hexagonal Ru in P6₃/mmc, Se on Ru's site at the I2 stacking fault on (0001) by PBEsol on r2SCAN geometries (remark: not checked against measurements; the reference site may not be converged) => segregation energy at the site closest to the fault plane (negative = bound) -0.691 eV
reaction Rh(acac)* → Rh* + acac* on Rh(111), acac: acetylacetonate by harmonic transition-state theory on rev-vdW-DF2 (remark: this method missed its lab check on barriers; the saddle has no imaginary mode on a rigid slab) => log10 of the rate constant of the forward reaction in s⁻¹ at 200 °C 6.4, log10 of the rate constant of the forward reaction in s⁻¹ at 300 °C 7.4, log10 of the rate constant of the forward reaction in s⁻¹ at 400 °C 8.1, 300 °C reverse rate constant per site at unit coverages, log10(k/s⁻¹) 9.7
polar o-phase (Pca21) Hf₀.₅Zr₀.₅O₂ (101) film with 6 layers of metal ions and vacuum on both sides, polar axis c, Hf and Zr in alternate planes, bare by r2SCAN+rVV10 (remark: not checked against measurements) => mean d(M–O_2c) at the P⁺ surface 2.01 Å, mean Bader charge q_B of μ_2-O at the surface on the positive side of the polarization -1.27 e, mean d(M–O_3c) at the P⁺ surface 2.13 Å, mean Bader charge q_B of μ_3-O at the surface on the positive side of the polarization -1.33 e
reaction Al(CH3)(Cp)* → Al(Cp)* + CH3* on Al-terminated γ-TiAl(110) by r2SCAN+rVV10//rev-vdW-DF2 (remark: this method puts whole depositions too far uphill; the slab's lower magnetic state isn't used) => surface reaction energy ΔE, each adsorbate in its own cell 0.02 eV
gaseous MoF2⁺, quartet, cation of: molybdenum difluoride by ωB97X-D3(BJ) => ZPE correction 0.106 eV
a-TiO₂ with an OH site density of 4.1 sites/nm², reaction O-H* + RuCp2 → O-Ru(C5H5)* + CpH (RuCp2 = bis(cyclopentadienyl)ruthenium), 1.46 nm² cell, gas at 10 Pa by transition-state theory on optB88-vdW//r2SCAN+rVV10 (remark: r2SCAN+rVV10 missed its lab check on sticking probabilities; one patch of a glass that a learned potential made) => log10 of the net turnover frequency in s⁻¹ at 150 °C, neglecting competing reactions -5.7, log10 of the net turnover frequency in s⁻¹ at 250 °C, neglecting competing reactions -4.2, log10 of the net turnover frequency in s⁻¹ at 350 °C, neglecting competing reactions -3.6, log10 of the net turnover frequency in s⁻¹ at 450 °C, neglecting competing reactions -3.2
gas-phase dissociative electron attachment e⁻ + 1,4-C6H4(NH2)2 → C6H7N2 (SMILES [NH]c1ccc(N)cc1) + H⁻, parent molecule: 1,4-diaminobenzene by r2SCAN-D4//ωB97X-D3(BJ) (remark: not checked against measurements) => thermochemical reaction threshold ΔE(0 K) 2.77 eV
Σ13 (510)[001] symmetric tilt grain boundary in rock-salt MgO by DFT-PBEsol (remark: from thin grains and few k-points, so it can be tenths of an eV off) => theoretical band gap E_g 3.51 eV